1. H-covered Si(110), reaction Si2H6(g) + H* → Si2H5* + H2(g) (exchange with a surface group; the molecule's Si atom gives one of its own H atoms to the leaving group, and takes the surface's) at a surface Si atom, 1.25 nm² cell: r2SCAN+rVV10 (remark: not checked against measurements) activation barrier (from the adsorbed state) 2.11 eV, transition-state energy (relative to the separated reactants) 1.89 eV, reverse barrier (from the adsorbed products) 2.16 eV, overall barrier (largest rise from any state to a later one, desorption included) 2.11 eV
2. amorphous InGaZnO4 with 6.9 OH per nm², reaction O-H* + O-AlMeCl* → (O)2AlCl* + CH4 (later ligand exchange; following O-H* + AlMe2Cl → O-AlMeCl* + CH4; the grafted Al is bonded to one O and one OH of the surface), 1.16 nm² cell: ωB97M-V//r2SCAN+rVV10 (remark: r2SCAN+rVV10 missed its lab check on barriers; one patch of a glass that a learned potential made) activation barrier 1.45 eV, reverse barrier (from the adsorbed products) 1.08 eV
3. AlN(10-10), with one NH2 on each top Al and one H on each top N, reaction N-H* + AlBr3 → N-AlBr2* + HBr (first ligand exchange), 0.93 nm² cell: rev-vdW-DF2//r2SCAN+rVV10 (remark: r2SCAN+rVV10 missed its lab check on barriers) activation barrier (from the adsorbed state) 0.50 eV, transition-state energy (relative to the separated reactants) -1.65 eV, reverse barrier (from the adsorbed products) 0.58 eV, overall barrier (largest rise from any state to a later one, desorption included) 1.30 eV
4. clean (001)-oriented slab of monoclinic HfO2, etch step HCl(g) → Cl (on 2 Hf) + H (on 1 O) (HCl splitting its H-Cl bond, starting over Hf and O), 1.06 nm² cell: r2SCAN+rVV10 (remark: not checked against measurements; no saddle was found; the surface is metastable, as it has a lower form) activation barrier (from the start of the path) 0.00 eV
5. amorphous SiO2 with 4.1 OH per nm², reaction [C2F3O2]* + Ru(EtCp)2 → EtCp* + [C2F3O2]Ru(EtCp) (Ru(EtCp)2 = bis(ethylcyclopentadienyl)ruthenium) at a full inhibitor layer of CF3COOH (bound by CF3COOH + OH* → C2O2F3* + H2O; 3.4 per nm²), 1.45 nm² cell: HSE06-D3(BJ)//r2SCAN+rVV10 (remark: not checked against measurements; crowded by its periodic images; from a constrained structure, not a true saddle; one patch of a glass that a learned potential made; the slab has a lower form) activation barrier (from the adsorbed state) 3.73 eV
6. Ge(111) terminated by one H atom per outermost Ge atom, reaction Ge-H* + Hf(NMe2)4 → Ge-Hf(NMe2)3* + HNMe2 (ligand exchange on a hydrogen-ended surface), 1.25 nm² cell: HSE06-D3(BJ)//r2SCAN+rVV10 (remark: not checked against measurements) activation barrier (from the adsorbed state) 0.41 eV, transition-state energy (relative to the separated reactants) -0.37 eV, reverse barrier (from the adsorbed products) 0.70 eV, overall barrier (largest rise from any state to a later one, desorption included) 0.41 eV
7. bare MgO(100), etch step *OH + *OH → *O + H2O(g) (H2O forming from OH and a neighbouring OH; once the site has reacted with 2 HCl), 1.41 nm² cell: HSE06-D3(BJ)//r2SCAN+rVV10 (remark: not checked against measurements; a higher saddle may lie on the way; the initial surface may have a lower form; the saddle covers only a later part of the step) activation barrier 2.19 eV
8. TiN(111), with a full layer of NH in the places of the next N, reaction N-H* + SiMe3(NMe2) → N-SiMe3* + HNMe2 (first ligand exchange), 0.93 nm² cell: RPBE//r2SCAN+rVV10 (remark: r2SCAN+rVV10 missed its lab check on barriers) activation barrier (from the adsorbed state) 3.17 eV, transition-state energy (relative to the separated reactants) 3.55 eV, reverse barrier (from the adsorbed products) 1.92 eV, overall barrier (largest rise from any state to a later one, desorption included) 3.55 eV